Ba substituting for K in KTlCl2 [R3m] (1 in 7) was studied in LDA, where its total spin moment per cell equals 1 Bohr magnetons and its largest local magnetic moment (spin contribution) equals 0.054 Bohr magnetons. Within HSE06, CrV [Fd-3m, #227] is found to have a calculated band gap of 0.00 eV. Neutral Ti_{i} in ordered BaZr0.5Ti0.5O3 [Fm-3m, #225] (40-site supercell, all Δμ = 0 relative to the elemental phases) was studied in SCAN+rVV10 (remark: doubtful: it includes the strain energy of another functional's geometry), where its ΔE_f equals 4.92 eV. Within B3LYP, ordered Ga0.2Al0.8P0.4Sb0.4As0.2 [C2, #5] is found to have a calculated band gap of 1.94 eV. Nb_{Ni} in barium nickelate [P6_3mc, #186] (site fraction 1/6) was studied in PBEsol+U, where its total spin moment per cell equals 1 Bohr magnetons and its largest local magnetic moment (spin contribution) equals 1.270 Bohr magnetons. Sn3TeSeS2 [P-1, #2] was studied in TM, where its N(E) within ~0.4 eV of E_F equals 0.350 states/eV per atom. Within HSE06, a PtY5S4(100) slab [I4/mmm, #139] (thickness t = 7.8 Å) is found to have a N(E) within ~0.2 eV of E_F of 0.419 states/eV per atom. Within r2SCAN, neutral Au_{In} (site 2 of 2) in In4AuPd15 [P4/mmm, #123] (40-site supercell, all Δμ = 0 relative to the elemental phases) is found to have a ΔE_f of 1.66 eV. Ba_{La} (next to 4 Pd and 8 Si) in PdLa2Si3 [Fmmm, #69] (site fraction 1/8) was studied in PBEsol, where its substitutional energy equals 1.21 eV. Al6NiCo3W6 [P-6, #174] was studied in EAM (force field), where its frequency of the highest optical mode at Γ in the computed cell equals 296.7 1/cm and its E_mix (ref. W3Co2Al3 and W3Ni2Al3, both P-62m) equals 0.054 meV atom⁻¹. Rb2TeO2F4 [I4/m, #87] was studied in PBEsol, where its volume equals 19.4 A^3/atom. Si_{Ga} (site 2 of 2) in Al3Ga2InSb6 [Cm, #8] (site fraction 1/6) was studied in r2SCAN, where its unit cell dimension a equals 14.61 Å, its b lattice parameter equals 4.404 Å, its c equals 12.48 Å, its average distance from the dopant site to its 4 nearest neighbors equals 2.640 Å and its change in cell volume per atom equals 0.436 %. Within PBEsol, VRh3Ga2 [P4/mmm] is found to have a N(E) within ~0.4 eV of E_F of 0.571 states/eV per atom. Within PET-MAD-S 1.6 (machine-learned potential), B8As3P5 [Cm, #8] is found to have an aggregate compressional wave velocity V_P of 9.435 km s⁻¹, a polycrystalline transverse sound velocity of 6.064 km s⁻¹ and a θ_D from elastic constants of 856.4 K. Bi_{Sb} in Li2CsSb [Pmmn, #59] (site fraction 1/8) was studied in HSE06, where its calculated largest spacing between adjacent energy levels near the Fermi level equals 1.332 eV and its calculated HOMO-LUMO gap equals 1.332 eV. GaCrTa6 [Pm-3, #200] was studied in r2SCAN, where its elastic stiffness c44 equals 81.43 GPa, its largest local magnetic moment (spin contribution) equals 2.487 Bohr magnetons, its Voigt-Reuss-Hill Poisson ratio ν_VRH equals 0.282, its aggregate compressional wave velocity V_P equals 4.659 km s⁻¹, its polycrystalline transverse sound velocity equals 2.567 km s⁻¹ and its θ_D from elastic constants equals 330.8 K. Within r²SCAN+D3(BJ), a 2D slab of bismuth sulfobromide [P2_1/m, #11] (number of layers: 5) is found to have an energy of cleavage of 0.24 J/m². Within PET-OMat-S (machine-learned potential), Mn substituting for Ni in Hf4NiSi [I422] (1 in 4) is found to have a substitutional energy of 0.78 eV. Within SG4, a GaPtLa2(010) slab [P2_1/m, #11] (thickness t = 8.6 Å) is found to have a calculated band gap of 0.00 eV. The (110) surface of V9Ir [C2/m] (7.9 Å film) was studied in r2SCAN, where its work function Φ equals 4.22 eV. an ordered AlP0.8Sb0.2(010) slab [Cm, #8] (thickness t = 4.0 Å) was studied in r2SCAN, where its ionization energy equals 5.98 eV. Al3Ga2InP6 [C2, #5] was studied in HSE06, where its calculated E_g^dir equals 2.404 eV and its orientationally averaged effective hole mass (harmonic average) equals 0.298 mₑ. Within r²SCAN+rVV10, F_{O} (site 4 of 5) in TiAlScO5 [Cmc2_1, #36] (site fraction 1/30) is found to have a total spin moment per cell of 1 Bohr magnetons and a largest local magnetic moment (spin contribution) of 0.612 Bohr magnetons. Ta2MoSi2 [P4/mbm] was studied in r2SCAN, where its unit cell dimension a equals 6.548 Å, its c equals 3.540 Å, its density ρ equals 11.24 g/cm^3, its average nearest-neighbor distance equals 2.506 Å and its shortest nearest-neighbor distance equals 2.414 Å.